Calculated properties

gold monobromide, ultrathin sheet by GGA-PBE => hole mass (harmonic mean over directions) 0.546 m_e, mean in-plane Young's modulus of the sheet 7.56 N/m
PbSrHf$_{2}$O$_{6}$ (P$\bar{6}$m2), cell parameters taken from PbSrPt$_{2}$O$_{6}$ by r²SCAN (remark: doubtful) => hole mass (harmonic mean over directions) 1.411 m_e
Pb$_{2}$CaMoO$_{6}$ (Fm$\bar{3}$m) by SCAN (remark: doubtful) => hole mass (harmonic mean over directions) 1.883 m_e
RhCu$_{3}$ (Cmmm) by LAK (remark: doubtful: it includes the strain energy of another functional's geometry) => formation energy 0.0 eV per atom
ordered CuIn$_{0.5}$Al$_{0.5}$O$_{2}$ (P$\bar{3}$m1) by GGA-PBE => mean electron effective mass 0.51 electron masses
hunchunite (Au$_{2}$Pb) by PET-OMat-S (machine-learned potential) (remark: without LO-TO splitting) => highest zone-center phonon frequency 168 cm⁻¹
Fe$_{2}$Co (R32) by LDA => density of states within about 0.2 eV of the Fermi level 1.400 states/eV per atom
Cr$_{3}$MnAs$_{4}$ (P2/m) by MACE-MPA-0 (machine-learned potential) => lowest optical phonon at the zone centre (negative if imaginary) -73.07 cm⁻¹
ordered Sn$_{0.25}$Si$_{0.75}$C (P3m1), ε$_{biax}$ = -1.5% in the (0001) plane by GFN1-xTB (tight binding) => energy relative to the unstrained cell 8.417 meV/atom, mean in-plane stress, positive in tension -7.826 GPa
Sr$_{3}$NiBi$_{3}$ (Cmce) by GGA-PBE => lattice constant a 20.50 Å, lattice constant b 6.957 Å, lattice constant c 13.73 Å
Pb3Ti2SnO9 (Cm) by HSE => calculated band gap 3.6 eV
inverse spinel magnesium indium oxide (Imma) by SevenNet-0+D3(BJ) (machine-learned potential) => formation energy -2.0 eV per atom
ordered Na$_{0.5}$Li$_{0.5}$Zr$_{2}$O$_{4}$ (F$\bar{4}$3m) by GGA-PBE => calculated band gap 0.0 eV
ordered Cd$_{0.5}$Zn$_{0.5}$S$_{0.5}$Se$_{0.5}$ (P3m1), cell parameters taken from HgZnSSe by PET-OMAD-S (machine-learned potential) => lowest optical phonon at the zone centre (negative if imaginary) 28.63 cm⁻¹
TiMo (R$\bar{3}$m), pressurized to 1.5 GPa by r²SCAN => change in volume -0.860 %
HfZr3O8 (Pm-3m) by MACE-MPA-0 (machine-learned potential) => volume 11 Å³ per atom